Calculated properties

| crystal | space group | functional | relative contribution of polar optical phonons to hole scattering in the pure crystal at 600 K [%] | AMSET p-type PF_best/PF_worst at 600 K and the optimal doping for the best axis | maximum p-type power factor along the best axis at 600 K from AMSET [μW/(cm K²)] | p-type conductivity at p = 10¹⁹ cm⁻³ and 600 K (AMSET) [S/cm] | hole mobility at p = 10¹⁹ cm⁻³ and 600 K (AMSET) [cm² V⁻¹ s⁻¹] |
|---|---|---|---|---|---|---|---|
| SiAsS | P-1, No. 2 | AMSET without the carriers' screening of phonons (r2SCAN's bands fitted to HSE06's, with spin-orbit coupling) | 71 | 2.9 | 14.6 | 17 | 11 |
| Bi4In2S9 | P-3c1, No. 165 | AMSET without the carriers' screening of phonons (r2SCAN's bands fitted to HSE06's, with spin-orbit coupling) | 99 | 1.2 | 3.5 | 18 | 11 |
| ZnGaPS | R3m | AMSET without the carriers' screening of phonons (r2SCAN's bands fitted to HSE06's, with spin-orbit coupling) | 93 | 3.9 | 22.5 | 39 | 24 |
| NaZn2InTe4 | I-42m, No. 121 | AMSET without the carriers' screening of phonons (r2SCAN's bands fitted to HSE06's, with spin-orbit coupling) | 96 | 1.0 | 9.8 | 21 | 13 |
| K2Pd3Se4 | Fddd, No. 70 | AMSET without the carriers' screening of phonons (r2SCAN's bands fitted to HSE06's, with spin-orbit coupling) | 96 | 26.9 | 11.0 | 7 | 4 |
| Mg3CdSe4 | P-43m, No. 215 | AMSET without the carriers' screening of phonons (r2SCAN's bands fitted to HSE06's, with spin-orbit coupling) | 90 | 1.0 | 7.6 | 6 | 4 |
| hexagonal antiperovskite Ba3SbN | P6_3/mmc, No. 194 | AMSET without the carriers' screening of phonons (r2SCAN's bands fitted to HSE06's, with spin-orbit coupling) | 99 | 1.5 | 4.4 | 32 | 20 |
| stannite Cu2CdSiTe4 | I-42m | AMSET without the carriers' screening of phonons (r2SCAN's bands fitted to HSE06's, with spin-orbit coupling) | 92 | 1.1 | 26.2 | 96 | 60 |
| Zn2SnGeP4 | I-4 | AMSET without the carriers' screening of phonons (r2SCAN's bands fitted to HSE06's, with spin-orbit coupling) | 84 | 1.0 | 57.4 | 94 | 59 |
| orthorhombic Ca3AsN | - | AMSET without the carriers' screening of phonons (r2SCAN's bands fitted to HSE06's, with spin-orbit coupling) | 99 | 1.1 | 5.7 | 18 | 11 |
| ZnAlAsS | R3m, No. 160 | AMSET without the carriers' screening of phonons (r2SCAN's bands fitted to HSE06's, with spin-orbit coupling) | 92 | 21.7 | 17.5 | 30 | 18 |
| IrTe6Cl3 | R-3c, No. 167 | AMSET without the carriers' screening of phonons (r2SCAN's bands fitted to HSE06's, with spin-orbit coupling) | 96 | 1.3 | 4.8 | 17 | 10 |
| GeAsSe | Pnna, No. 52 | AMSET without the carriers' screening of phonons (r2SCAN's bands fitted to HSE06's, with spin-orbit coupling) | 82 | 2.1 | 10.4 | 4 | 3 |
| TaRhSn | F-43m, No. 216 | AMSET without the carriers' screening of phonons (r2SCAN's bands fitted to HSE06's, with spin-orbit coupling) | 84 | 1.0 | 69.8 | 21 | 13 |
| zinc-blende MgTe | - | AMSET without the carriers' screening of phonons (r2SCAN's bands fitted to HSE06's, with spin-orbit coupling) | 91 | 1.0 | 8.4 | 11 | 7 |
| Al2Te2Se | Cc, No. 9 | AMSET without the carriers' screening of phonons (r2SCAN's bands fitted to HSE06's, with spin-orbit coupling) | 95 | 1.6 | 7.7 | 16 | 10 |
| MgZnS2 | P-4m2 | AMSET without the carriers' screening of phonons (r2SCAN's bands fitted to HSE06's, with spin-orbit coupling) | 91 | 1.2 | 14.0 | 6 | 4 |
| sulvanite-type Cu3TaS4 | - | AMSET without the carriers' screening of phonons (r2SCAN's bands fitted to HSE06's, with spin-orbit coupling) | 91 | 1.0 | 31.3 | 39 | 24 |
| Ag2Ga2Te3S | C2, No. 5 | AMSET without the carriers' screening of phonons (r2SCAN's bands fitted to HSE06's, with spin-orbit coupling) | 94 | 1.7 | 13.9 | 41 | 25 |
| Bi3InSe6 | R3m | AMSET without the carriers' screening of phonons (r2SCAN's bands fitted to HSE06's, with spin-orbit coupling) | 92 | 10.1 | 3.3 | 78 | 45 |
| Cu2Al2TeS3 | C2, No. 5 | AMSET without the carriers' screening of phonons (r2SCAN's bands fitted to HSE06's, with spin-orbit coupling) | 96 | 1.3 | 18.1 | 11 | 7 |
| In4SnS8 | R3m, No. 160 | AMSET without the carriers' screening of phonons (r2SCAN's bands fitted to HSE06's, with spin-orbit coupling) | 84 | 1.4 | 8.4 | 2 | 1 |
| K2MgSnTe4 | I-42m, No. 121 | AMSET without the carriers' screening of phonons (r2SCAN's bands fitted to HSE06's, with spin-orbit coupling) | 96 | 1.3 | 11.0 | 10 | 6 |
| Sn2SiS6 | C2/c, No. 15 | AMSET without the carriers' screening of phonons (r2SCAN's bands fitted to HSE06's, with spin-orbit coupling) | 96 | 5.9 | 3.0 | 2 | 1 |
| LiZn2InS4 | I-42m, No. 121 | AMSET without the carriers' screening of phonons (r2SCAN's bands fitted to HSE06's, with spin-orbit coupling) | 93 | 1.1 | 15.7 | 10 | 6 |
| stannite CuZn2InS4 | I-42m | AMSET without the carriers' screening of phonons (r2SCAN's bands fitted to HSE06's, with spin-orbit coupling) | 96 | 1.0 | 17.7 | 15 | 9 |
| Be2PN3 | Cmc2_1, No. 36 | AMSET without the carriers' screening of phonons (r2SCAN's bands fitted to HSE06's, with spin-orbit coupling) | 97 | 1.9 | 16.2 | 23 | 14 |
| CuHg2AlS4 | I-4 | AMSET without the carriers' screening of phonons (r2SCAN's bands fitted to HSE06's, with spin-orbit coupling) | 97 | 1.1 | 12.3 | 7 | 4 |
| KP | P2_12_12_1, No. 19 | AMSET without the carriers' screening of phonons (r2SCAN's bands fitted to HSE06's, with spin-orbit coupling) | 97 | 15.3 | 8.5 | 4 | 2 |
| SrBi2Te4 | R-3m, No. 166 | AMSET without the carriers' screening of phonons (r2SCAN's bands fitted to HSE06's, with spin-orbit coupling) | 95 | 8.6 | 3.3 | 68 | 25 |
| orthorhombic perovskite CaZrS3 | - | AMSET without the carriers' screening of phonons (r2SCAN's bands fitted to HSE06's, with spin-orbit coupling) | 99 | 2.3 | 6.1 | 16 | 10 |
| BaSiN2 | Cmce, No. 64 | AMSET without the carriers' screening of phonons (r2SCAN's bands fitted to HSE06's, with spin-orbit coupling) | 97 | 11.6 | 9.9 | 4 | 3 |